Computed values

hexagonal WTiGe in P-62m, No. 189 was studied in PET-OMAD-S (machine-learned potential), where its elastic stiffness constant C44 equals 84.09 GPa, its VRH Poisson's ratio equals 0.329, its longitudinal wave velocity of the polycrystalline aggregate equals 5.147 km/s, its speed of sound (shear waves, polycrystal) equals 2.600 km/s and its Debye temperature from elastic constants equals 348.8 K.
Within PET-OMAD-S (machine-learned potential), Au4CaSb2 in R-3m is found to have an elastic stiffness constant C44 of 0.47 GPa and a VRH Poisson's ratio of 0.456.
Within PET-OMAD-S (machine-learned potential), rhombohedral Tl3SbSe3 in R3m, No. 160 is found to have an elastic stiffness constant C44 of 8.55 GPa, a VRH Poisson's ratio of 0.333, a longitudinal wave velocity of the polycrystalline aggregate of 2.090 km/s, a speed of sound (shear waves, polycrystal) of 1.046 km/s and a Debye temperature from elastic constants of 114.0 K.
tetragonal Ru2MoZr3 in P4/mmm, No. 123 was studied in PET-OMAD-S (machine-learned potential), where its elastic stiffness constant C44 equals 41.46 GPa, its VRH Poisson's ratio equals 0.342, its longitudinal wave velocity of the polycrystalline aggregate equals 5.168 km/s, its speed of sound (shear waves, polycrystal) equals 2.530 km/s and its Debye temperature from elastic constants equals 327.7 K.
Within SevenNet-0 (machine-learned potential), BaZn2Sn in R-3m is found to have an elastic stiffness constant C44 of 11.68 GPa, a VRH Poisson's ratio of 0.397, a longitudinal wave velocity of the polycrystalline aggregate of 2.784 km/s, a speed of sound (shear waves, polycrystal) of 1.149 km/s and a Debye temperature from elastic constants of 129.1 K.
Within PET-OMAD-S (machine-learned potential), rhombohedral La2PAs in R-3m, No. 166 is found to have an elastic stiffness constant C44 of 37.80 GPa, a VRH Poisson's ratio of 0.396, a longitudinal wave velocity of the polycrystalline aggregate of 4.029 km/s, a speed of sound (shear waves, polycrystal) of 1.674 km/s and a Debye temperature from elastic constants of 185.7 K.
Within DFT (LDA), rhombohedral InCdPTe in R3m, No. 160 is found to have an elastic stiffness constant C44 of 18.06 GPa, a VRH Poisson's ratio of 0.330, a longitudinal wave velocity of the polycrystalline aggregate of 3.906 km/s, a speed of sound (shear waves, polycrystal) of 1.968 km/s and a Debye temperature from elastic constants of 215.2 K.
Within PET-MAD-S 1.6 (machine-learned potential), trigonal Zn2Hg3CdTe6 in P3m1, No. 156 is found to have an elastic stiffness constant C44 of 13.36 GPa, a VRH Poisson's ratio of 0.337, a longitudinal wave velocity of the polycrystalline aggregate of 3.016 km/s, a speed of sound (shear waves, polycrystal) of 1.496 km/s and a Debye temperature from elastic constants of 155.7 K.
Within DFT (LDA), MgHfAgZn in F-43m is found to have an elastic stiffness constant C44 of 72.52 GPa, a VRH Poisson's ratio of 0.317, a longitudinal wave velocity of the polycrystalline aggregate of 4.360 km/s, a speed of sound (shear waves, polycrystal) of 2.257 km/s and a Debye temperature from elastic constants of 292.9 K.
rhombohedral SbInTe2 in R-3m, No. 166 was studied in DFT-PBEsol, where its elastic stiffness constant C44 equals 42.87 GPa, its VRH Poisson's ratio equals 0.264, its longitudinal wave velocity of the polycrystalline aggregate equals 3.270 km/s, its speed of sound (shear waves, polycrystal) equals 1.853 km/s and its Debye temperature from elastic constants equals 195.7 K.
Ta6Zn2AlIn3 in I4mm was studied in PET-OMAD-S (machine-learned potential), where its elastic stiffness constant C44 equals 95.98 GPa and its VRH Poisson's ratio equals 0.359.
Within MACE-MPA-0+D3(BJ) (machine-learned potential), tetragonal Mg2Be2SeTe3 in P-4m2, No. 115 is found to have an elastic stiffness constant C44 of 1.48 GPa, a VRH Poisson's ratio of 0.432, a longitudinal wave velocity of the polycrystalline aggregate of 3.842 km/s, a speed of sound (shear waves, polycrystal) of 1.332 km/s and a Debye temperature from elastic constants of 153.3 K.